DFT-r2SCAN predicts that Cu2SiP2 (Pmmm) (at a pressure of 20 GPa) has a near-Fermi-level density of states (DOS, window half-width ≈ 0.2 eV) of 0.289 states/eV per atom.

In experiments on SiC (P63mc), the electronic permittivity is 6.78 (4H, along c). PBEsol+D3(BJ) gives 4H-silicon carbide a relative permittivity εr (electronic contribution, averaged over directions) of 7.221.